[DD-PBE0 on HSE06 geometries] monoclinic hafnium oxide in P2_1/c, Lu(Hf)-S(O) complex, net charge 0, electron spin 1/2, host O site with 3 bonds to Hf averaging 2.08 Å, symmetry close to C1 (remark: this charge is never the stable one): net spin on all the Hf atoms = 0.00 electrons, net spin on all the Lu atoms = 0.02 electrons, net spin on all the O atoms = 0.42 electrons, net spin on all the S atoms = 0.56 electrons
[HSE06] zircon-type hafnium silicate, Ti(Hf)-v(O) complex, q = -2, S = 1, approx. Cs point group: net spin on all the Hf atoms = 0.08 electrons, net spin on all the O atoms = 0.21 electrons, net spin on all the Si atoms = 0.06 electrons, net spin on all the Ti atoms = 1.65 electrons
[DD-PBE0 on HSE06 geometries] HfZrO4 (HZO) in Pc, Si(Hf)-Si(Hf) complex, ferroelectric orthorhombic phase with alternating (001) planes of Hf and Zr, q = +1, S = 1/2, near-C1 symmetry (remark: a lower, rearranged state exists): net spin on all the Hf atoms = 0.00 electrons, net spin on all the O atoms = 1.03 electrons, net spin on all the Si atoms = -0.02 electrons, net spin on all the Zr atoms = -0.01 electrons